Formula & Symmetry & Case & Theory & Mean atomic volume [A^3/atom] \\
\hline
Mg4CuGaO6 & P2/m & at 4 GPa & DFT-PBEsol & 9 \\